bulk InAs (F-43m) in which 3.7% of the arsenic sites are occupied by sulfur (impurity density 6.6×10²⁰ cm⁻³), periodic array of neutral dopants, at the undoped r2SCAN+rVV10 lattice, no spin-orbit coupling | LAK on r2SCAN geometries (remark: not checked against measurements) | VBM energy of the doped crystal relative to the pristine VBM, after alignment at the host cores -0.068 eV | valence-band-edge spectral weight after doping 96 % | S character at the top of the valence band 1.0 % | shift of the conduction band minimum on doping, referenced to the host atomic cores -0.136 eV | unfolded spectral weight of the conduction band minimum 95 % | atom-projected weight of S at the conduction band edge EC 2.4 %
ZnO:Si (P63mc, [Si] = 1.2×10²¹ cm⁻³, 2.78% of Zn sites), periodic array of neutral dopants, at the undoped r2SCAN lattice, no spin-orbit coupling | r2SCAN meta-GGA (remark: not checked against measurements) | VBM energy of the doped crystal relative to the pristine VBM, after alignment at the host cores -0.017 eV | valence-band-edge spectral weight after doping 81 % | Si character at the top of the valence band 0.0 % | shift of the conduction band minimum on doping, referenced to the host atomic cores -0.123 eV | unfolded spectral weight of the conduction band minimum 98 % | atom-projected weight of Si at the conduction band edge EC 1.0 %
SiGe (F-43m) with a substitutional lead concentration of 1.5×10²¹ cm⁻³ (6.25% of the silicon sublattice), ordered alloy, periodic array of neutral dopants, at the undoped r2SCAN lattice, no spin-orbit coupling | r2SCAN meta-GGA (remark: not checked against measurements) | VBM energy of the doped crystal relative to the pristine VBM, after alignment at the host cores 0.102 eV | valence-band-edge spectral weight after doping 92 % | Pb character at the top of the valence band 6.6 % | shift of the conduction band minimum on doping, referenced to the host atomic cores 0.001 eV | unfolded spectral weight of the conduction band minimum 96 % | atom-projected weight of Pb at the conduction band edge EC 4.5 %
InAs (F-43m) with Si on 6.25% of the In sites (1.1×10²¹ cm⁻³), periodic array of neutral dopants, at the undoped r2SCAN+rVV10 lattice, no spin-orbit coupling | LAK on r2SCAN geometries (remark: not checked against measurements) | VBM energy of the doped crystal relative to the pristine VBM, after alignment at the host cores -0.102 eV | valence-band-edge spectral weight after doping 94 % | Si character at the top of the valence band 0.6 % | shift of the conduction band minimum on doping, referenced to the host atomic cores -0.225 eV | unfolded spectral weight of the conduction band minimum 95 % | atom-projected weight of Si at the conduction band edge EC 3.8 %
4H-SiC (P63mc) with Ge on 1.56% of the Si sites (7.6×10²⁰ cm⁻³), periodic array of neutral dopants, site beside 4 C (hexagonal), at the undoped r2SCAN lattice, site symmetry 3m, no spin-orbit coupling | LAK on r2SCAN geometries (remark: not checked against measurements; another form is close in energy, and other methods may prefer it) | VBM energy of the doped crystal relative to the pristine VBM, after alignment at the host cores 0.005 eV | valence-band-edge spectral weight after doping 99 % | Ge character at the top of the valence band 0.7 % | shift of the conduction band minimum on doping, referenced to the host atomic cores 0.011 eV | unfolded spectral weight of the conduction band minimum 99 % | atom-projected weight of Ge at the conduction band edge EC 0.9 %
In2O3 (Ia-3) with Y on 3.12% of the In sites (9.5×10²⁰ cm⁻³), periodic array of neutral dopants, site beside 6 O, at the undoped r2SCAN lattice, site symmetry 2, no spin-orbit coupling | LAK on r2SCAN geometries (remark: not checked against measurements; another form is close in energy, and other methods may prefer it) | VBM energy of the doped crystal relative to the pristine VBM, after alignment at the host cores -0.016 eV | valence-band-edge spectral weight after doping 97 % | Y character at the top of the valence band 0.2 % | shift of the conduction band minimum on doping, referenced to the host atomic cores 0.095 eV | unfolded spectral weight of the conduction band minimum 96 % | atom-projected weight of Y at the conduction band edge EC 0.7 %
SnO2:Si (P42/mnm, 3.12% of Sn sites, [Si] = 8.6×10²⁰ cm⁻³), periodic array of neutral dopants, at the undoped r2SCAN lattice, no spin-orbit coupling | LAK on r2SCAN geometries (remark: not checked against measurements) | VBM energy of the doped crystal relative to the pristine VBM, after alignment at the host cores 0.129 eV | valence-band-edge spectral weight after doping 80 % | Si character at the top of the valence band 0.0 % | shift of the conduction band minimum on doping, referenced to the host atomic cores -0.046 eV | unfolded spectral weight of the conduction band minimum 100 % | atom-projected weight of Si at the conduction band edge EC 1.1 %
2H-MoSe2 (P63/mmc) with V on 12.5% of the Mo sites (2.0×10²¹ cm⁻³), bulk layered crystal, periodic array of neutral dopants, at the undoped r2SCAN+rVV10 lattice, no spin-orbit coupling | LAK on r2SCAN+rVV10 geometries (remark: not checked against measurements) | VBM energy of the doped crystal relative to the pristine VBM, after alignment at the host cores 0.220 eV | valence-band-edge spectral weight after doping 85 % | V character at the top of the valence band 20 % | energy of the minority-spin valence band edge relative to the majority-spin edge 0.180 eV | shift of the conduction band minimum on doping, referenced to the host atomic cores 0.090 eV | unfolded spectral weight of the conduction band minimum 97 %
InGaZnO4 (R3m) with Sn on 4% of the Ga sites (4.9×10²⁰ cm⁻³), crystal with Ga and Zn in separate layers, periodic array of neutral dopants, at the undoped r2SCAN lattice, no spin-orbit coupling | TASK on r2SCAN geometries (remark: not checked against measurements) | VBM energy of the doped crystal relative to the pristine VBM, after alignment at the host cores -0.018 eV | valence-band-edge spectral weight after doping 98 % | Sn character at the top of the valence band 0.0 % | shift of the conduction band minimum on doping, referenced to the host atomic cores -0.121 eV | unfolded spectral weight of the conduction band minimum 97 % | atom-projected weight of Sn at the conduction band edge EC 3.3 %
P42/mnm SnO2 with [As_Sn] = 1.7×10²¹ cm⁻³ (6.25% of Sn sites), periodic array of neutral dopants, at the undoped r2SCAN lattice, no spin-orbit coupling | LAK on r2SCAN geometries (remark: not checked against measurements) | VBM energy of the doped crystal relative to the pristine VBM, after alignment at the host cores 0.013 eV | valence-band-edge spectral weight after doping 99 % | As character at the top of the valence band 0.0 % | shift of the conduction band minimum on doping, referenced to the host atomic cores -0.524 eV | unfolded spectral weight of the conduction band minimum 86 % | atom-projected weight of As at the conduction band edge EC 10 %
InGaZnO4 (R3m) with Al on 6.25% of the In sites (7.7×10²⁰ cm⁻³), crystal with Ga and Zn in separate layers, periodic array of neutral dopants, at the undoped r2SCAN lattice, no spin-orbit coupling | LAK on r2SCAN geometries (remark: not checked against measurements) | VBM energy of the doped crystal relative to the pristine VBM, after alignment at the host cores 0.005 eV | valence-band-edge spectral weight after doping 98 % | Al character at the top of the valence band 0.0 % | shift of the conduction band minimum on doping, referenced to the host atomic cores 0.006 eV | unfolded spectral weight of the conduction band minimum 100 % | atom-projected weight of Al at the conduction band edge EC 0.6 %
bulk InAs (F-43m) in which 3.12% of the indium sites are occupied by boron (impurity density 5.6×10²⁰ cm⁻³), periodic array of neutral dopants, at the undoped r2SCAN+rVV10 lattice, no spin-orbit coupling | HSE06 on r2SCAN geometries (remark: not checked against measurements) | VBM energy of the doped crystal relative to the pristine VBM, after alignment at the host cores -0.002 eV | valence-band-edge spectral weight after doping 96 % | B character at the top of the valence band 0.3 % | shift of the conduction band minimum on doping, referenced to the host atomic cores -0.118 eV | unfolded spectral weight of the conduction band minimum 95 % | atom-projected weight of B at the conduction band edge EC 2.2 %